compound  case  method  remark  stiffness coefficient C44 [GPa]  stiffness coefficient C55 [GPa]  stiffness coefficient C66 [GPa]
ZrO₂:Ce (Pca2₁, Ce on 12.5% of cation sites)  unstressed, one Zr₂₈Ce₄O₆₄ special quasi-random structure, single-domain, long axis labelled 1, positive 3 along the polarization relative to the fluorite parent phase  HSE06  not checked against measurements  83  70  106
HfO₂ (polar orthorhombic, No. 29) doped with La and Ta on 6.25% and 6.25% of the cation sites respectively  unstressed, one Hf₂₈La₂Ta₂O₆₄ special quasi-random structure, single-domain, long axis labelled 1, positive 3 along the polarization relative to the fluorite parent phase  r2SCAN+rVV10  not checked against measurements  93  90  129
polar Pca2₁ phase of ZrO₂ with 6.25 cat.% Al and compensating vacancies on 1.56% of O sites  (001) thin film under +1% epitaxial strain, equal biaxial, one Zr₃₀Al₂O₆₃ SQS supercell, single-domain, Cartesian 1 along the longest lattice vector of the polar cell, 3 along +P with fluorite as the zero of polarization  PBEsol  not checked against measurements  62  44  78
V- and N-doped o-HfO₂ (Pca2₁), V on 6.25% of cation sites and N on 3.12% of anion sites  unstressed, one Hf₃₀V₂O₆₂N₂ special quasi-random structure, single-domain, long axis labelled 1, positive 3 along the polarization relative to the fluorite parent phase  r²SCAN  not checked against measurements  89  75  121
polar Pca2₁ phase of ZrO₂ with 6.25 cat.% Sc and compensating vacancies on 1.56% of O sites  unstressed, one Zr₃₀Sc₂O₆₃ special quasi-random structure, single-domain, long axis labelled 1, positive 3 along the polarization relative to the fluorite parent phase  r2SCAN+rVV10  not checked against measurements  81  81  115
polar Pca2₁ phase of HfO₂ with 3.12 cat.% Ca and compensating vacancies on 1.56% of O sites  (001) thin film under -3% epitaxial strain, equal biaxial, one Hf₃₁CaO₆₃ SQS supercell, single-domain, Cartesian 1 along the longest lattice vector of the polar cell, 3 along +P with fluorite as the zero of polarization  LDA  not checked against measurements  95  105  150
ZrO₂ (polar orthorhombic, No. 29) doped with Y and Ta on 6.25% and 6.25% of the cation sites respectively  unstressed, one Zr₂₈Y₂Ta₂O₆₄ special quasi-random structure, single-domain, long axis labelled 1, positive 3 along the polarization relative to the fluorite parent phase  r2SCAN+rVV10  not checked against measurements  86  87  123
polar orthorhombic (Pca21) HfO2 with Lu on 12.5% of the cation sites and compensating vacancies on 3.12% of the O sites  stress-free, one quasi-random Hf28Lu4O62 cell, single domain, axis 1 the long one and 3 along the polarization as counted from fluorite  HSE06  not checked against measurements  80  60  104
ZrO₂ (Pca2₁)  monodomain (001) film at a biaxial strain of -2%, Voigt axes set with 1 on the long axis and 3 on the polarization vector counted from the fluorite structure  LDA  not checked against measurements  90  104  149
polar Pca2₁ phase of Hf₀.₅Zr₀.₅O₂ with 6.25 cat.% Gd and compensating vacancies on 1.56% of O sites  (111) thin film under -1% epitaxial strain, equal biaxial, one Hf₁₅Zr₁₅Gd₂O₆₃ SQS supercell, single-domain, Cartesian 1 along the longest lattice vector of the polar cell, 3 along +P with fluorite as the zero of polarization  r²SCAN  not checked against measurements  86  81  117
Al–Ge co-doped polar o-phase ZrO₂ (Pca2_1) with Al on 12.5% and Ge on 6.25% of cation sites, compensated by vacancies on 3.12% of O sites  unstressed, one Zr₂₆Al₄Ge₂O₆₂ special quasi-random structure, single-domain, long axis labelled 1, positive 3 along the polarization relative to the fluorite parent phase  r2SCAN+rVV10  not checked against measurements; the polar phase is strongly distorted  58  18  80
polar orthorhombic (Pca21) ZrO2 with In on 6.25% of the cation sites and compensating vacancies on 1.56% of the O sites  stress-free, one quasi-random Zr30In2O63 cell, single domain, axis 1 the long one and 3 along the polarization as counted from fluorite  LDA  not checked against measurements  80  82  114
polar Pca2₁ phase of ZrO₂ with 6.25 cat.% Sc and compensating vacancies on 1.56% of O sites  (111) thin film under +2% epitaxial strain, equal biaxial, one Zr₃₀Sc₂O₆₃ SQS supercell, single-domain, Cartesian 1 along the longest lattice vector of the polar cell, 3 along +P with fluorite as the zero of polarization  PBEsol  not checked against measurements  68  54  89
La–Si co-doped polar o-phase HfO₂ (Pca2_1) with La on 6.25% and Si on 3.12% of cation sites, compensated by vacancies on 1.56% of O sites  unstressed, one Hf₂₉La₂SiO₆₃ special quasi-random structure, single-domain, long axis labelled 1, positive 3 along the polarization relative to the fluorite parent phase  HSE06  not checked against measurements; a more distorted form of the stress-free polar phase is lower  84  66  105
polar orthorhombic (Pca21) ZrO2 with Ce on 6.25% of the cation sites  (111) film at -3% biaxial strain, one quasi-random Zr30Ce2O64 cell, single domain, axis 1 the long one and 3 along the polarization as counted from fluorite  r²SCAN  not checked against measurements  82  83  121
polar Pca2₁ phase of HfO₂ with 6.25 cat.% Y and compensating vacancies on 1.56% of O sites  (001) thin film under -1% epitaxial strain, equal biaxial, one Hf₃₀Y₂O₆₃ SQS supercell, single-domain, Cartesian 1 along the longest lattice vector of the polar cell, 3 along +P with fluorite as the zero of polarization  r²SCAN  not checked against measurements  92  88  130
polar Pca2₁ phase of Hf₀.₂₅Zr₀.₇₅O₂ with 12.5 cat.% Y and compensating vacancies on 3.12% of O sites  unstressed, one Zr₂₁Hf₇Y₄O₆₂ special quasi-random structure, single-domain, long axis labelled 1, positive 3 along the polarization relative to the fluorite parent phase  r2SCAN+rVV10  not checked against measurements; a more distorted form of the stress-free polar phase is lower  62  63  99
HfO₂ (polar orthorhombic, No. 29) doped with Sc and Nb on 12.5% and 12.5% of the cation sites respectively  unstressed, one Hf₂₄Sc₄Nb₄O₆₄ special quasi-random structure, single-domain, long axis labelled 1, positive 3 along the polarization relative to the fluorite parent phase  LDA  not checked against measurements  91  96  138
polar Pca2₁ phase of Hf₀.₅Zr₀.₅O₂ with 9.38 cat.% Zn and compensating vacancies on 4.69% of O sites  unstressed, one Zr₁₅Hf₁₄Zn₃O₆₁ special quasi-random structure, single-domain, long axis labelled 1, positive 3 along the polarization relative to the fluorite parent phase  PBEsol  not checked against measurements; linear only in small strains  65  63  83
polar Pca2₁ phase of HfO₂ with 3.12 cat.% Sr and compensating vacancies on 1.56% of O sites  (001) thin film under +1% epitaxial strain, equal biaxial, one Hf₃₁SrO₆₃ SQS supercell, single-domain, Cartesian 1 along the longest lattice vector of the polar cell, 3 along +P with fluorite as the zero of polarization  PBEsol  not checked against measurements  85  76  110
polar orthorhombic (Pca21) HfO2 with Ti on 12.5% of the cation sites  stress-free, one quasi-random Hf28Ti4O64 cell, single domain, axis 1 the long one and 3 along the polarization as counted from fluorite  HSE06  not checked against measurements  90  61  117
HfO₂:Sn (Pca2₁, Sn on 6.25% of cation sites)  (111) thin film under 0% epitaxial strain, equal biaxial, one Hf₃₀Sn₂O₆₄ SQS supercell, single-domain, Cartesian 1 along the longest lattice vector of the polar cell, 3 along +P with fluorite as the zero of polarization  r²SCAN  not checked against measurements  96  85  133
polar orthorhombic (Pca21) ZrO2 with Ni on 6.25% of the cation sites and compensating vacancies on 3.12% of the O sites  stress-free, one quasi-random Zr30Ni2O62 cell, single domain, axis 1 the long one and 3 along the polarization as counted from fluorite  HSE06  not checked against measurements  72  62  88
polar orthorhombic (Pca21) HfO2 with Y on 6.25% of the cation sites and Ta on 6.25% of the cation sites  (001) film at 0% biaxial strain, one quasi-random Hf28Y2Ta2O64 cell, single domain, axis 1 the long one and 3 along the polarization as counted from fluorite  r2SCAN+rVV10  not checked against measurements  96  96  137
polar orthorhombic (Pca21) Hf0.5Zr0.5O2 with Ge on 6.25% of the cation sites  stress-free, one quasi-random Hf15Zr15Ge2O64 cell, single domain, axis 1 the long one and 3 along the polarization as counted from fluorite  HSE06  not checked against measurements  84  49  99
ZrO₂ (polar orthorhombic, No. 29) doped with In and Ta on 6.25% and 6.25% of the cation sites respectively  unstressed, one Zr₂₈In₂Ta₂O₆₄ special quasi-random structure, single-domain, long axis labelled 1, positive 3 along the polarization relative to the fluorite parent phase  LDA  not checked against measurements  85  89  126
polar orthorhombic (Pca21) ZrO2 with Ba on 6.25% of the cation sites and compensating vacancies on 3.12% of the O sites  (111) film at +2% biaxial strain, one quasi-random Zr30Ba2O62 cell, single domain, axis 1 the long one and 3 along the polarization as counted from fluorite  r²SCAN  not checked against measurements; the polar phase is strongly distorted  66  35  36
polar Pca2₁ phase of Hf₀.₅Zr₀.₅O₂ with 12.5 cat.% Gd and compensating vacancies on 3.12% of O sites  (111) thin film under -2% epitaxial strain, equal biaxial, one Hf₁₄Zr₁₄Gd₄O₆₂ SQS supercell, single-domain, Cartesian 1 along the longest lattice vector of the polar cell, 3 along +P with fluorite as the zero of polarization  r²SCAN  not checked against measurements  77  72  100
polar orthorhombic (Pca21) HfO2 with Ce on 6.25% of the cation sites  (001) film at -1% biaxial strain, one quasi-random Hf30Ce2O64 cell, single domain, axis 1 the long one and 3 along the polarization as counted from fluorite  r2SCAN+rVV10  not checked against measurements  98  99  143
polar Pca2₁ phase of HfO₂ with 9.38 cat.% Sr and compensating vacancies on 4.69% of O sites  unstressed, one Hf₂₉Sr₃O₆₁ special quasi-random structure, single-domain, long axis labelled 1, positive 3 along the polarization relative to the fluorite parent phase  r²SCAN  not checked against measurements; the polar phase is strongly distorted  70  55  84
polar Pca2₁ phase of ZrO₂ with 3.12 cat.% Sr and compensating vacancies on 1.56% of O sites  (001) thin film under -1% epitaxial strain, equal biaxial, one Zr₃₁SrO₆₃ SQS supercell, single-domain, Cartesian 1 along the longest lattice vector of the polar cell, 3 along +P with fluorite as the zero of polarization  LDA  not checked against measurements  85  89  124
polar orthorhombic (Pca21) Hf0.5Zr0.5O2 with Sr on 9.38% of the cation sites and compensating vacancies on 4.69% of the O sites  stress-free, one quasi-random Zr15Hf14Sr3O61 cell, single domain, axis 1 the long one and 3 along the polarization as counted from fluorite  PBEsol  not checked against measurements  69  58  82